Computed values

r2SCAN+rVV10 predicts that (NH4)2Cd3(SO4)3(OH)2·2H2O (Cmc21, #36) has an electron effective mass m* of 0.56 m0.
r2SCAN gives NASICON-type AgSn2P3O12 an electron effective mass m* of 0.42 m0.
r2SCAN predicts that ZrF4 (P42/m) has an electron effective mass m* of 2.70 m0.
r2SCAN predicts that Nb2ThSrO8 (I-4, #82) has an electron effective mass m* of 4.30 m0.
r2SCAN+U+rVV10 predicts that V3SeI3Br4 (P1) has an electron effective mass m* of 5.00 m0.
r2SCAN+U+rVV10 gives FeSbO2Br (P21, #4) an electron effective mass m* of 12.00 m0.
r2SCAN gives UCuRbS4 (P-1, #2) an electron effective mass m* of 7.80 m0.
r2SCAN+U+rVV10 gives VK2Cl4F2 (C2/m, #12) an electron effective mass m* of 17.00 m0.
r2SCAN predicts that CrCuSrS3 (Cmcm, #63) has an electron effective mass m* of 1.00 m0.
r2SCAN+U predicts that PuNiPb2O8 (Cmmm, #65) has an electron effective mass m* of 20.00 m0.
r2SCAN predicts that Rb3AgP2O8 (P-1, #2) has an electron effective mass m* of 14.00 m0.
r2SCAN gives DyNaP2S6 (P-1, #2) an electron effective mass m* of 1.10 m0.
r2SCAN+rVV10 predicts that NbNa3Br7 (Cm, #8) has an electron effective mass m* of 8.20 m0.
r2SCAN predicts that Cr2InTlO8 (P-3m1, #164) has an electron effective mass m* of 5.60 m0.
r2SCAN+rVV10 gives MgWO4 (magnesium tungstate) (C2/c, #15) an electron effective mass m* of 2.20 m0.
r2SCAN+U predicts that Co3FrO6 (C2/m, #12) has an electron effective mass m* of 27.00 m0.